Within r²SCANh, Mg2Mo3O8 (space group P63mc) is found to have a calculated smallest direct band-gap energy E_g,dir of 2.78 eV, a bandgap calculated with spin–orbit coupling (SOC) of 2.78 eV and a crystallographic density D_x of 5.47 g/cm3.

Within DFT-HSE06, CuGaSnSeS₃ (space group P1) is found to have a calculated smallest direct band-gap energy E_g,dir of 2.02 eV, a bandgap calculated with spin–orbit coupling (SOC) of 2.00 eV, a crystallographic density D_x of 4.38 g/cm3 and an energy above the convex hull of competing phases of 35 meV atom⁻¹.